Calculations on an O atom (bonded to 2 In and 2 Ga; to 2 In and 1 Ga without the defect; 3.41 Å from the defect) at interstitial H (charge -1; as a hydroxyl; nearest metals Ga at 2.4 Å, In at 2.5 Å, Zn at 2.6 Å, In at 2.6 Å and Ga at 3.5 Å) in amorphous InGaZnO$_{4}$ quenched at 3 K/ps with LAK on r2SCAN geometries (remark: such values missed their lab check; a learned potential made the glass; metals trap two of the electrons, and in HSE06 such forms are almost never as stable as charge +1; includes a lasting rearrangement of the glass) yield a ¹⁷O QCC (C_Q) of -1.49 MHz.